DFT results

Crystal  Symmetry  Case  Theory  Remark  Result
SrAuGe₃  No. 107  -  HSE06 hybrid DFT  -  K_0 72 GPa
Pd₉AgAu₂  No. 164  -  EAM (force field)  -  average volume per atom 15.2 Å3/atom
MnFe₅  No. 216  at 5 GPa  optB88-vdW  -  mean density of states in a window of roughly ±0.2 eV centred on E_F 0.952 states/eV per atom; spin polarization near E_F 10.97 %; largest atomic spin magnetic moment 3.285 μB
Nd₂Ni₂GeSi  No. 187  -  r2SCAN meta-GGA  -  E_form -0.73 eV/atom
Cd₂Zn₃O₅  No. 160  -  DFT (PBEsol)  -  average volume per atom 13.4 Å3/atom
Ru₂Co₂PtNi  No. 123  -  PET-OMat-S (machine-learned potential)  without LO-TO splitting  highest-frequency Γ mode without LO–TO splitting 229 cm⁻¹
Sb4Se4BrCl3  P3m1  -  r2SCAN0  -  theoretical energy gap 2.22 eV
B2 BaTe  -  at 3 GPa  TASK  -  theoretical energy gap 1.77 eV
SrGaAlS₄  No. 125  -  HSE06 hybrid DFT  -  C13 16.50 GPa; C33 117.3 GPa; C44 20.75 GPa; polycrystalline Poisson's ratio ν (Hill average) 0.241; speed of sound (longitudinal, polycrystalline) 4.638 km s⁻¹; isotropic aggregate V_S 2.708 km s⁻¹
La2Cd4Zn2GaSn  C222  -  r2SCAN meta-GGA  -  average volume per atom 23.7 Å3/atom
Cu₃Au₃As₂  No. 69  -  optB88-vdW  -  E_form 0.65 eV/atom
In2SnTeO8  Cmmm  -  SCAN+rVV10  -  theoretical E_g^dir 1.234 eV
Al₂GeSe  No. 122  biaxial ε_∥ = +2%, (001) plane  DFT (PBEsol)  -  average volume per atom 24.1 Å3/atom
K₂NaN₉  No. 12  -  DFT (PBEsol)  -  average electronic part of the relative permittivity 2.280; long-wavelength refractive index n_∞ averaged over polarisation directions 1.510
HfV₃Ga₂N₂  No. 156  -  DFT (PBEsol)  -  E_form -0.92 eV/atom
Sr2PtAl2Ga  P-6m2  -  rSCAN  -  mean density of states in a window of roughly ±0.2 eV centred on E_F 0.628 states/eV per atom